Simulation summary

Calculations on decomposition of SiH3N(CH3)2* to N(CH3)2* + SiH3* on C54-structured TiSi2(111) with Si termination and a precoverage of 8.8 Br/nm² (slab area 1.36 × 10⁻¹⁴ cm² per cell) with harmonic transition-state theory on r2SCAN+rVV10//rev-vdW-DF2 (remark: the same calculation in rev-vdW-DF2 missed its lab check on clean surfaces' barriers; the surface itself rearranges; an adsorbed state may be short-lived; it may split as it lands; the layer has a lower arrangement that the search missed; the layer rearranges into a higher form than its reference, and a lower one may exist; the search may have missed a lower arrangement of the layer; may include a further rebuilding of the surface; the layer is metastable; only an estimate, as no saddle converged; may be too fast, as any rise to the separated fragments isn't counted) yield a log10 k_fwd (s⁻¹) at 200 °C of -12.7, a log10 k_fwd (s⁻¹) at 300 °C of -8.8 and a log10 k_fwd (s⁻¹) at 400 °C of -6.1. With harmonic transition-state theory on RPBE//rev-vdW-DF2, we obtain for *Al(CH2CHCH2)(CH3) → *Al(CH3) + *CH2CHCH2 on the Al-terminated (100) facet of NiAl a log10 k_fwd (s⁻¹) at 200 °C of 11.2, a log10 k_fwd (s⁻¹) at 300 °C of 11.4, a log10 k_fwd (s⁻¹) at 400 °C of 11.5 and a log10(k_rev/s⁻¹) at 300 °C, per site at unit coverages of 0.6. With harmonic transition-state theory on rev-vdW-DF2, we obtain for the reaction Hf(CH3O)(MeCp)2(CH3)* → Hf(CH3O)(MeCp)2* + CH3* on Hf/N-terminated HfN(100) (remark: this method missed its lab check on barriers; DFT didn't follow the whole path) a log10 k_fwd (s⁻¹) at 200 °C of 3.4, a log10 k_fwd (s⁻¹) at 300 °C of 4.9, a log10 k_fwd (s⁻¹) at 400 °C of 6.0, a log10(k_rev/s⁻¹) at 300 °C, per site at unit coverages of 3.6 and a base-10 logarithm of the reactive sticking coefficient at 300 °C of 0.0. Calculations on the reaction N2H4* → 2 NH2* on Ru(0001) precovered with 1.9 chd per nm² (1.59 nm² cell, chd: 1,3-cyclohexadiene) with harmonic transition-state theory on optB88-vdW//rev-vdW-DF2 (remark: the same calculation in rev-vdW-DF2 missed its lab check on clean surfaces' barriers) yield a log10 k_fwd (s⁻¹) at 200 °C of 11.5, a log10 k_fwd (s⁻¹) at 300 °C of 11.8, a log10 k_fwd (s⁻¹) at 400 °C of 12.0 and a log10(k_rev/s⁻¹) at 300 °C, per site at unit coverages of -6.2. Calculations on the reaction SiI2OCH(CH2N(CH3)2)(CH3)* ⟶ dmap* + SiI2* on a NiSi(010) slab terminated by Ni and Si (cell axes ordered b < a < c) (dmap: 1-dimethylamino-2-propoxide) with harmonic transition-state theory on rev-vdW-DF2 (remark: this method missed its lab check on barriers; the surface itself rearranges) yield a log10 k_fwd (s⁻¹) at 200 °C of 8.2, a log10 k_fwd (s⁻¹) at 300 °C of 9.0, a log10 k_fwd (s⁻¹) at 400 °C of 9.6 and a log10(k_rev/s⁻¹) at 300 °C, per site at unit coverages of 4.2. With harmonic transition-state theory on r2SCAN+rVV10//rev-vdW-DF2, we obtain for the reaction Rh(cyclo[CCHCHCHCH])(C2H4)2* → Rh(C2H4)2* + cyclo[CCHCHCHCH]* on Si-terminated MnP-type RhSi(011) (axes b < a < c) (remark: the same calculation in rev-vdW-DF2 missed its lab check on barriers; an adsorbate's ring lies on the surface, and has nearly left its metal; the saddle has no imaginary mode on a rigid slab; the barrier may be too low, as DFT didn't follow the whole path) a log10 k_fwd (s⁻¹) at 200 °C of 2.3, a log10 k_fwd (s⁻¹) at 300 °C of 4.0 and a log10 k_fwd (s⁻¹) at 400 °C of 5.3. With harmonic transition-state theory on optB88-vdW//rev-vdW-DF2, we obtain for the reaction MoH2Cp2* → MoH2(cyclo[CCHCHCHCH])(Cp)* + H* on Mo(321) precovered with 10.8 NH per nm² (slab area 1.67 × 10⁻¹⁴ cm² per cell) (remark: the same calculation in rev-vdW-DF2 missed its lab check on clean surfaces' barriers; a pose with a barely broken bond is lower; an adsorbed state may be short-lived; may be too fast, as any rise to the separated fragments isn't counted) a log10 k_fwd (s⁻¹) at 200 °C of 0.4, a log10 k_fwd (s⁻¹) at 300 °C of 2.3 and a log10 k_fwd (s⁻¹) at 400 °C of 3.7. Calculations on the reaction Ir(CH2CHCH2)3* → Ir(CH2CHCH2)2* + CH2CHCH2* on Ir(211) precovered with 2.2 CH2CHCH2 per nm² (1.82 nm² cell) with harmonic transition-state theory on rev-vdW-DF2 (remark: this method missed its lab check on clean surfaces' barriers; may be too fast, as any rise to the separated fragments isn't counted) yield a log10 k_fwd (s⁻¹) at 200 °C of 8.9, a log10 k_fwd (s⁻¹) at 300 °C of 9.7, a log10 k_fwd (s⁻¹) at 400 °C of 10.3 and a log10(reaction probability per collision from the gas) at 300 °C, site blocking by the layer ignored of 0.0. Calculations on the reaction Cu(cyclo[CCHCHCHCH])* → Cu* + cyclo[CCHCHCHCH]* on Al/Cu-terminated η2-CuAl(001) (axes b < c < a) with harmonic transition-state theory on rev-vdW-DF2 (remark: this method missed its lab check on barriers) yield a log10 k_fwd (s⁻¹) at 200 °C of 7.6, a log10 k_fwd (s⁻¹) at 300 °C of 8.5, a log10 k_fwd (s⁻¹) at 400 °C of 9.1 and a log10(k_rev/s⁻¹) at 300 °C, per site at unit coverages of 8.4. Calculations on the reaction Si2Cl6* → 2 SiCl3* on Ni-terminated δ-Ni2Si(100) (axes b < a < c) precovered with 1.9 CH2CHCH2 per nm² (slab area 1.05 × 10⁻¹⁴ cm² per cell) with harmonic transition-state theory on rev-vdW-DF2 (remark: this method missed its lab check on clean surfaces' barriers; the barrier may be too high, as the path starts above the reactants' lowest state; the layer rearranges into a higher form than its reference, and a lower one may exist; may be too fast, as any rise to the separated fragments isn't counted) yield a log10 k_fwd (s⁻¹) at 200 °C of -2.7, a log10 k_fwd (s⁻¹) at 300 °C of 0.2, a log10 k_fwd (s⁻¹) at 400 °C of 2.2 and a log10(reaction probability per collision from the gas) at 300 °C, site blocking by the layer ignored of -9.0. Calculations on Al(CH3CH(CH2)CH3)(Cp)* → Al(Cp)* + CH3CH(CH2)CH3* on Al/Ir-terminated IrAl(110) with harmonic transition-state theory on optB88-vdW//rev-vdW-DF2 (remark: the same calculation in rev-vdW-DF2 missed its lab check on barriers; an adsorbate's ring lies on the surface, and has nearly left its metal; the barrier may be far too high, as the top wasn't joined to the reactant; no saddle, as the path falls straight to the products) yield a log10 k_fwd (s⁻¹) at 200 °C of 2.0, a log10 k_fwd (s⁻¹) at 300 °C of 4.1 and a log10 k_fwd (s⁻¹) at 400 °C of 5.5. With harmonic transition-state theory on optB88-vdW//rev-vdW-DF2, we obtain for SiI2* dissociation to SiI* and I* on Mo/Si-terminated t-MoSi2(110) (remark: the same calculation in rev-vdW-DF2 missed its lab check on barriers; the saddle has no imaginary mode on a rigid slab) a log10 k_fwd (s⁻¹) at 200 °C of 12.2, a log10 k_fwd (s⁻¹) at 300 °C of 12.2, a log10 k_fwd (s⁻¹) at 400 °C of 12.2, a log10(k_rev/s⁻¹) at 300 °C, per site at unit coverages of 10.0 and a base-10 logarithm of the reactive sticking coefficient at 300 °C of 0.0. Calculations on the elementary step CH3C(C)CH3* → CH3C(C)CH2* + H* at the Al/Ru-terminated (110) surface of RuAl with harmonic transition-state theory on optB88-vdW//rev-vdW-DF2 (remark: the same calculation in rev-vdW-DF2 missed its lab check on barriers) yield a log10 k_fwd (s⁻¹) at 200 °C of 5.8, a log10 k_fwd (s⁻¹) at 300 °C of 6.9, a log10 k_fwd (s⁻¹) at 400 °C of 7.7 and a log10(k_rev/s⁻¹) at 300 °C, per site at unit coverages of 4.7. With harmonic transition-state theory on rev-vdW-DF2, we obtain for the reaction HI* → H* + I* on Si-terminated tetragonal WSi2(112) precovered with 4.8 Cl per nm² (1.24 nm² cell) (remark: this method missed its lab check on clean surfaces' barriers) a log10 k_fwd (s⁻¹) at 200 °C of 9.4, a log10 k_fwd (s⁻¹) at 300 °C of 9.9 and a log10 k_fwd (s⁻¹) at 400 °C of 10.3. Calculations on dissociation of adsorbed AlH2(CH2CHCH2) into AlH(CH2CHCH2)* and H* on Al-terminated Ni2Al3(10-11) with harmonic transition-state theory on r2SCAN+rVV10//rev-vdW-DF2 (remark: the same calculation in rev-vdW-DF2 missed its lab check on barriers; the barrier may be too low, as DFT didn't follow the whole path) yield a log10 k_fwd (s⁻¹) at 200 °C of 6.7, a log10 k_fwd (s⁻¹) at 300 °C of 7.9, a log10 k_fwd (s⁻¹) at 400 °C of 8.8, a log10(k_rev/s⁻¹) at 300 °C, per site at unit coverages of 5.4 and a base-10 logarithm of the reactive sticking coefficient at 300 °C of 0.0. With harmonic transition-state theory on RPBE//rev-vdW-DF2, we obtain for the dissociation of SiH3N(CH3)2* into N(CH3)2* and SiH3* on the Si-terminated CoSi2(111) slab precovered by PF3 at 1.8 per nm² (slab area 1.12 × 10⁻¹⁴ cm² per cell) (remark: a lower path may have been missed; may be too fast, as any rise to the separated fragments isn't counted; the reactant is unbound in this method, so this means little) a log10 k_fwd (s⁻¹) at 200 °C of 7.7, a log10 k_fwd (s⁻¹) at 300 °C of 8.5 and a log10 k_fwd (s⁻¹) at 400 °C of 9.0. Calculations on the decomposition of adsorbed RhH(PF3)4 to adsorbed RhH(PF3)3 and PF3 over the rhodium (111) surface with 1.9 preadsorbed PF3 per square nanometer (slab area 1.57 × 10⁻¹⁴ cm² per cell) with harmonic transition-state theory on rev-vdW-DF2 (remark: this method missed its lab check on clean surfaces' barriers; may be too fast, as any rise to the separated fragments isn't counted) yield a log10 k_fwd (s⁻¹) at 200 °C of 12.1, a log10 k_fwd (s⁻¹) at 300 °C of 12.2, a log10 k_fwd (s⁻¹) at 400 °C of 12.2 and a log10(reaction probability per collision from the gas) at 300 °C, site blocking by the layer ignored of 0.0. With harmonic transition-state theory on r2SCAN+rVV10//rev-vdW-DF2, we obtain for the reaction AlCpCl* → Al(Cp)* + Cl* on Al/Cu-terminated θ-CuAl2(101) (remark: the same calculation in rev-vdW-DF2 missed its lab check on barriers) a log10 k_fwd (s⁻¹) at 200 °C of 12.7, a log10 k_fwd (s⁻¹) at 300 °C of 12.6, a log10 k_fwd (s⁻¹) at 400 °C of 12.6 and a log10(k_rev/s⁻¹) at 300 °C, per site at unit coverages of 11.2. Calculations on the reaction SiCl2* → SiCl* + Cl* on Si-terminated Mo3Si(110) precovered with 4.4 Cl per nm² (1.35 nm² cell) with harmonic transition-state theory on optB88-vdW//rev-vdW-DF2 (remark: the same calculation in rev-vdW-DF2 missed its lab check on clean surfaces' barriers) yield a log10 k_fwd (s⁻¹) at 200 °C of 7.8, a log10 k_fwd (s⁻¹) at 300 °C of 8.7, a log10 k_fwd (s⁻¹) at 400 °C of 9.4 and a log10(k_rev/s⁻¹) at 300 °C, per site at unit coverages of 7.9. Calculations on the reaction CoCp2* → Co(cyclo[CCHCHCHCH])(Cp)* + H* on Co/Si-terminated CoSi(100) precovered with 3.8 I per nm² (slab area 1.56 × 10⁻¹⁴ cm² per cell) with harmonic transition-state theory on RPBE//rev-vdW-DF2 (remark: the search may have missed a lower arrangement of the layer; may be too fast, as any rise to the separated fragments isn't counted) yield a log10 k_fwd (s⁻¹) at 200 °C of 10.3, a log10 k_fwd (s⁻¹) at 300 °C of 10.7 and a log10 k_fwd (s⁻¹) at 400 °C of 11.0. Calculations on the step in which adsorbed Ti(CH3)Cl3 and adsorbed AlCl2 react to give adsorbed Ti(CH3)Cl2 and adsorbed AlCl3 on Al-terminated Al3Ti(110) with harmonic transition-state theory on optB88-vdW//rev-vdW-DF2 (remark: the same calculation in rev-vdW-DF2 missed its lab check on barriers) yield a log10 of the forward rate constant in site⁻¹ s⁻¹ at 200 °C and unit coverages of 8.8, a log10 of the forward rate constant in site⁻¹ s⁻¹ at 300 °C and unit coverages of 9.5, a log10 of the forward rate constant in site⁻¹ s⁻¹ at 400 °C and unit coverages of 9.9 and a log10(k_rev/s⁻¹) at 300 °C, per site at unit coverages of 10.7. With harmonic transition-state theory on optB88-vdW//rev-vdW-DF2, we obtain for the reaction Al(C2H5)3* → Al(C2H5)2* + C2H5* on the Al/Sc termination of Al3Sc(111) precovered by Br at 6.9 per nm² (slab area 1.16 × 10⁻¹⁴ cm² per cell) (remark: the same calculation in rev-vdW-DF2 missed its lab check on clean surfaces' barriers; may be too fast, as any rise to the separated fragments isn't counted) a log10 k_fwd (s⁻¹) at 200 °C of 1.0, a log10 k_fwd (s⁻¹) at 300 °C of 3.0, a log10 k_fwd (s⁻¹) at 400 °C of 4.4 and a log10(reaction probability per collision from the gas) at 300 °C, site blocking by the layer ignored of -8.1. Calculations on the reaction CH3C(CH2)2NH2* → CH3C(CH)(CH2)NH2* + H* on Pt(111) with harmonic transition-state theory on r2SCAN+rVV10//rev-vdW-DF2 (remark: the same calculation in rev-vdW-DF2 missed its lab check on barriers) yield a log10 k_fwd (s⁻¹) at 200 °C of 1.0, a log10 k_fwd (s⁻¹) at 300 °C of 3.1, a log10 k_fwd (s⁻¹) at 400 °C of 4.6 and a log10(k_rev/s⁻¹) at 300 °C, per site at unit coverages of 6.8. With harmonic transition-state theory on optB88-vdW//rev-vdW-DF2, we obtain for CO2_ad → CO_ad + O_ad on the (010) facet of ScSi terminated by both Sc and Si (axis lengths c < a < b) (remark: the same calculation in rev-vdW-DF2 missed its lab check on barriers; the saddle has no imaginary mode on a rigid slab) a log10 k_fwd (s⁻¹) at 200 °C of 4.5, a log10 k_fwd (s⁻¹) at 300 °C of 6.1, a log10 k_fwd (s⁻¹) at 400 °C of 7.1, a log10(k_rev/s⁻¹) at 300 °C, per site at unit coverages of 2.8 and a base-10 logarithm of the reactive sticking coefficient at 300 °C of 0.0. Calculations on the reaction SiH3* → SiH2* + H* on Si-terminated IrSi(011) (axes b < a < c) precovered with 15.3 Si per nm² (slab area 1.57 × 10⁻¹⁴ cm² per cell) with harmonic transition-state theory on optB88-vdW//rev-vdW-DF2 (remark: the same calculation in rev-vdW-DF2 missed its lab check on clean surfaces' barriers; the layer is metastable) yield a log10 k_fwd (s⁻¹) at 200 °C of 4.1, a log10 k_fwd (s⁻¹) at 300 °C of 5.6 and a log10 k_fwd (s⁻¹) at 400 °C of 6.6. With harmonic transition-state theory on rev-vdW-DF2, we obtain for the dissociation of adsorbed HCl into adsorbed Cl and H on Si/Ti-terminated Ti5Si3(0001) (remark: this method missed its lab check on barriers; the program warned about an electronic state; the saddle is mainly another motion than the bond's breaking) a log10 k_fwd (s⁻¹) at 200 °C of 12.8, a log10 k_fwd (s⁻¹) at 300 °C of 12.8, a log10 k_fwd (s⁻¹) at 400 °C of 12.8, a log10(k_rev/s⁻¹) at 300 °C, per site at unit coverages of -18.0 and a base-10 logarithm of the reactive sticking coefficient at 300 °C of 0.0. Calculations on the step HF* → F* + H* on the Si-terminated NbSi2(10-12) surface with a F precoverage of 16.3 nm⁻² (slab area 1.53 × 10⁻¹⁴ cm² per cell) with harmonic transition-state theory on rev-vdW-DF2 (remark: this method missed its lab check on clean surfaces' barriers; the surface itself rearranges; the layer has a lower arrangement that the search missed; the barrier may be too high, as the path starts above the reactants' lowest state; the layer rearranges into a higher form than its reference, and a lower one may exist; may include a further rebuilding of the surface) yield a log10 k_fwd (s⁻¹) at 200 °C of 0.3, a log10 k_fwd (s⁻¹) at 300 °C of 2.2 and a log10 k_fwd (s⁻¹) at 400 °C of 3.6. With harmonic transition-state theory on RPBE//rev-vdW-DF2, we obtain for the elementary step SiH3OCH3* → SiH2OCH3* + H* on the Si-terminated (210) surface of HfSi (cell with b < c < a) a log10 k_fwd (s⁻¹) at 200 °C of 12.3, a log10 k_fwd (s⁻¹) at 300 °C of 12.5, a log10 k_fwd (s⁻¹) at 400 °C of 12.6, a log10(k_rev/s⁻¹) at 300 °C, per site at unit coverages of 13.1 and a base-10 logarithm of the reactive sticking coefficient at 300 °C of 0.0. With harmonic transition-state theory on optB88-vdW//rev-vdW-DF2, we obtain for the reaction ZrCpCl3* + Al* → ZrCpCl2* + AlCl* on Al-terminated D023-ZrAl3(110) (remark: the same calculation in rev-vdW-DF2 missed its lab check on barriers) a log10 of the forward rate constant in site⁻¹ s⁻¹ at 200 °C and unit coverages of 6.7, a log10 of the forward rate constant in site⁻¹ s⁻¹ at 300 °C and unit coverages of 7.7, a log10 of the forward rate constant in site⁻¹ s⁻¹ at 400 °C and unit coverages of 8.5 and a log10(k_rev/s⁻¹) at 300 °C, per site at unit coverages of 5.9. With harmonic transition-state theory on optB88-vdW//rev-vdW-DF2, we obtain for the elementary step Me-amd_ads + CH3CH2OH_ads → HMe-amd_ads + CH3CH2O_ads on the (0001) facet of Co (HMe-amd: N,N'-dimethylacetamidine, Me-amd: N,N'-dimethylacetamidinate) (remark: the same calculation in rev-vdW-DF2 missed its lab check on barriers) a log10 of the forward rate constant in site⁻¹ s⁻¹ at 200 °C and unit coverages of 11.9, a log10 of the forward rate constant in site⁻¹ s⁻¹ at 300 °C and unit coverages of 11.8, a log10 of the forward rate constant in site⁻¹ s⁻¹ at 400 °C and unit coverages of 11.7 and a log10(k_rev/s⁻¹) at 300 °C, per site at unit coverages of 10.4.